Calculated properties

amorphous SiO<sub>2</sub> with 4.1×10¹⁴ OH/cm², inhibitor layer of hexanethiol (bound by HexSH + OH* → C6H13S* + H2O), 1.45 nm² cell by optB88-vdW//r2SCAN+rVV10 (remark: r2SCAN+rVV10 missed its lab check on layers' densities and losses; one patch of a glass that a learned potential made; the full layer is unfavourable at 200 °C and 100 Pa; the slab has a lower form; this layer may not form) => incremental reaction energy per molecule from 2.8 to 3.4 molecules per nm² 0.09 eV, incremental reaction energy per molecule from 3.4 to 4.1 molecules per nm² 0.84 eV
amorphous HfO<sub>2</sub> with 6.7×10¹⁴ OH/cm², inhibitor layer of benzenethiol (bound by PhSH + OH* → C6H5S* + H2O), 1.19 nm² cell by rev-vdW-DF2//r2SCAN+rVV10 (remark: r2SCAN+rVV10 missed its lab check on layers' densities and losses; one patch of a glass that a learned potential made; the full layer is unfavourable at 200 °C and 100 Pa) => incremental reaction energy per molecule from 3.3 to 4.2 molecules per nm² 0.37 eV, incremental reaction energy per molecule from 4.2 to 5 molecules per nm² 1.41 eV
clean Ru(0001) single-crystal surface, ordered monolayer of the thiol C7H8S (R-SH → RS* + ½ H2, R = benzyl) by rev-vdW-DF2 (remark: not checked against measurements; a small difference, which magnifies errors) => ΔE per added molecule (3.17 → 3.97 molecules/nm², ΔE < 0 favorable) -2.3 eV, ΔE per added molecule (3.97 → 4.54 molecules/nm², ΔE < 0 favorable) -1.7 eV
clean Mo(110) single-crystal surface, ordered monolayer of the alcohol C18H38O (R-OH → RO* + ½ H2, R = octadecyl) by r2SCAN+rVV10 on rev-vdW-DF2 geometries (remark: not checked against measurements; a small difference, which magnifies errors) => ΔE per added molecule (3.58 → 4.09 molecules/nm², ΔE < 0 favorable) -2.8 eV, ΔE per added molecule (4.09 → 4.77 molecules/nm², ΔE < 0 favorable) -3.0 eV
clean Cu(100) single-crystal surface, ordered monolayer of the carboxylic acid C9H18O2 (R-COOH → RCOO* + ½ H2, R = octyl) by r2SCAN+rVV10 on rev-vdW-DF2 geometries (remark: not checked against measurements; a small difference, which magnifies errors) => ΔE per added molecule (3.94 → 4.51 molecules/nm², ΔE < 0 favorable) -1.6 eV, ΔE per added molecule (4.51 → 5.26 molecules/nm², ΔE < 0 favorable) -1.8 eV
pristine (101) face of TiO<sub>2</sub> in the anatase structure, ordered monolayer of the thiol C12H10S (R-SH → RS* + H*, R = biphenyl-4-yl, H* on a surface anion) by rev-vdW-DF2 (remark: not checked against measurements; a small difference, which magnifies errors; at one density or more, protons moved, so the layer isn't quite the equation's product) => ΔE per added molecule (2.58 → 3.45 molecules/nm², ΔE < 0 favorable) -1.1 eV, ΔE per added molecule (3.45 → 5.17 molecules/nm², ΔE < 0 favorable) 0.0 eV
clean (110) facet of W, inhibitor layer of ethanethiol (bound by EtSH → C2H5S* + ½ H2), 1.48 nm² cell by r2SCAN+rVV10 (remark: this method missed its lab check on layers' densities and losses) => incremental reaction energy per molecule from 4.7 to 5.4 molecules per nm² -1.92 eV
clean (0001) facet of α-phase Al<sub>2</sub>O<sub>3</sub>, ordered monolayer of the carboxylic acid C11H5F17O2 (R-COOH → RCOO* + H*, R = 1H,1H,2H,2H-perfluorodecyl, H* on a surface anion) by optB88-vdW on rev-vdW-DF2 geometries (remark: not checked against measurements; a small difference, which magnifies errors; at one density or more, a surface atom has sunk, which raises the work function, and another form may be as low) => ΔE per added molecule (2.04 → 2.56 molecules/nm², ΔE < 0 favorable) -3.0 eV
NH<sub>2</sub>/NH-terminated amorphous Si<sub>3</sub>N<sub>4</sub> (4.3 NH<sub>2</sub>/nm², 4.3 NH/nm²), inhibitor layer of butyltrihydroxysilane (bound by Si(nBu)(OH)3 + NH2* → SiC4H11O3* + NH3), 1.16 nm² cell by HSE06-D3(BJ)//r2SCAN+rVV10 (remark: r2SCAN+rVV10 missed its lab check on layers' densities and losses; one patch of a glass that a learned potential made; the slab has a lower form) => incremental reaction energy per molecule from 0 to 0.9 molecules per nm² -1.75 eV, incremental reaction energy per molecule from 0.9 to 1.7 molecules per nm² -1.69 eV, incremental reaction energy per molecule from 1.7 to 2.6 molecules per nm² -1.55 eV, incremental reaction energy per molecule from 2.6 to 3.4 molecules per nm² -1.39 eV, incremental reaction energy per molecule from 3.4 to 4.3 molecules per nm² -0.82 eV
bare TiN(100), inhibitor layer of ethanol (bound by EtOH → C2H5O* + ½ H2), 1.78 nm² cell by RPBE//r2SCAN+rVV10 (remark: r2SCAN+rVV10 missed its lab check on layers' densities and losses) => incremental reaction energy per molecule from 6.2 to 6.7 molecules per nm² 0.23 eV